When C$_{2}$H$_{6}$Hg (P2$_{1}$/c) is calculated with DD-r2SCANH, the calculated minimum direct band gap is 6.888 eV. We ran HSEsol on a 2D slab of Au$_{2}$BrI and found that its calculated minimum direct band gap is 1.766 eV. When corundum-type Mg4Ta2O9 (P-3c1) (-2% biaxial strain in the (11-20) plane) is calculated with HSEsol, the calculated minimum direct band gap is 5.672 eV. When Ti5Pt4NiGe5 (R3m) (at 6 GPa) is calculated with AM05, the calculated minimum direct band gap is 1.249 eV. When KrF$_{3}$ (P2$_{1}$/c) (at 0.5 GPa) is calculated with MN15, the calculated minimum direct band gap is 6.706 eV. When Ga$_{2}$PAs (Cm) (+3% biaxial strain in the (010) plane) is calculated with GW (G₀W₀@r2SCAN), the calculated minimum direct band gap is 1.541 eV. In experiments on GaP0.5As0.5 (alloy, F-43m), the smallest direct gap is 2.04 eV (polycrystal, 1e+17 carriers per cm³, 300 K, electroreflectance). We ran DFT-HSE06 on HfCs$_{2}$F$_{4}$I$_{2}$ (I4/mmm) and found that its calculated minimum direct band gap is 5.710 eV. When C6H6In2F2O4 (P-1) (at 2 GPa) is calculated with DD-RSH-CAM, the calculated minimum direct band gap is 5.794 eV. We ran r2SCANh on Ga$_{2}$Se$_{2}$Te (I4$_{1}$md) (-1.5% biaxial strain in the (001) plane) and found that its calculated minimum direct band gap is 2.636 eV. We ran HSE12s on C$_{5}$H$_{4}$N$_{2}$O$_{3}$S$_{2}$ (P$\bar{1}$) and found that its calculated minimum direct band gap is 3.277 eV. When C$_{5}$H$_{9}$NO$_{3}$S (P1) is calculated with DD-r2SCANH, the calculated minimum direct band gap is 7.794 eV. When Pt2NiPdO8 (P-1) is calculated with DFT-HSE06, the calculated minimum direct band gap is 1.800 eV and the hole effective mass m$_{h}$* harmonically averaged over directions is 1.431 m0. When Mg$_{3}$P$_{2}$ (magnesium phosphide) (C2/m) is calculated with DD-PBE0, the calculated minimum direct band gap is 2.364 eV. When Mg3P2 (Ia-3) is measured, the band gap is 1.6 eV (approximate value). We ran rev-vdW-DF2 on MoF$_{6}$ (molybdenum fluoride) (P$\bar{3}$1m) and found that its calculated minimum direct band gap is 4.082 eV. When BaPd$_{4}$O$_{8}$ (barium palladium oxide) (R$\bar{3}$m) is calculated with HISS+SOC (remark: doubtful), the calculated minimum direct band gap is 0.729 eV. We ran HSE06+D3 on Ge2H4O2SSe (Pc) (at 4 GPa) and found that its calculated minimum direct band gap is 3.881 eV and its hole effective mass m$_{h}$* harmonically averaged over directions is 0.984 m0.